{"formula": "alpha-AlF₃(112̄0)", "case": "reaction Al* + 3 F* + 2 H2(g) → Al vacancy + AlH2F(g) + 2 HF(g) at a top Al atom (originally bonded to 5 F), 1.39 nm² cell", "xc": "RPBE//r2SCAN+rVV10", "remark": "r2SCAN+rVV10 missed its lab check on which materials etch", "overall reaction energy per atom removed [eV]": 5.32}
{"formula": "HfF₄ (100) surface", "case": "reaction Hf* + 4 F* + 4 SiH4(g) → Hf vacancy + HfH4(g) + 4 SiH3F(g) at a top Hf atom (originally bonded to 6 F), 1.52 nm² cell", "xc": "HSE06-D3(BJ)//r2SCAN+rVV10", "remark": "r2SCAN+rVV10 missed its lab check on which materials etch", "overall reaction energy per atom removed [eV]": 8.04}